We ran r2SCAN+rVV10//rev-vdW-DF2 on the loss of one N atom from adsorbed CH3N to the Ru(10-11) surface, leaving CH3* and N* (remark: not checked against measurements) and found that its reaction energy (each species adsorbed separately) is -0.39 eV.

When the reaction POF3* → PF3* + O* on Ir(111) precovered with 2.9 PF3 per nm² (1.03 nm² cell) is calculated with RPBE//rev-vdW-DF2 (remark: not checked against measurements), the reaction energy (each species adsorbed separately) is -0.81 eV.

We ran HSE06-D3(BJ)//r2SCAN+rVV10 with a ωB97M-V cluster correction on the etch step (*O)3SnF + HF(g) → (*O)2SnF2···*OH (HF adding across the Sn-O back bond; Sn in place of the reacting Si atom) on OH-terminated SiO2(101) (α-cristobalite, single silanols, 4.9 OH nm⁻²) (in-plane cell area of 1.63 nm²) (remark: not checked against measurements) and found that its reaction energy (from the separated reactants to the product) is -0.78 eV.

When the etch step *MoF + *F → MoF2(g) (the Mo is an adatom, and takes F from the terrace) on Mo(110) whose terrace holds 3.6 F atoms per nm² (cell area 1.12 nm²) is calculated with rev-vdW-DF2//r2SCAN+rVV10 (remark: not checked against measurements), the reaction energy (to the adsorbed products, before desorption) is 0.18 eV and the reaction energy (to the adsorbed product in its lowest form found) is -0.27 eV.